DFT results

Compound  Symmetry  Case  Method  ²⁷Al quadrupolar coupling constant [MHz]  Atomic spin population (Voronoi partitioning) [electrons]
alpha-aluminium oxide  No. 167  Hf$_\text{Al}$–N$_\text{O}$, charge +1, spin 1/2, about C1 symmetry, nucleus: Al with 5 O at 1.86 to 2.00 Å and 1 N at 1.91 Å, 1.91 Å from the atom with the most spin  DD-PBE0 on HSE06 geometries  -5.05  0.001
wurtzite aluminium nitride  No. 186  Hf$_\text{Al}$–Va$_\text{N}$, charge 0, spin 1, about Cs symmetry, nucleus: Al with 3 N at 1.90 to 1.92 Å, 2.92 Å from the atom with the most spin, mean of 2 alike  PBEsol on HSE06 geometries  3.94  0.221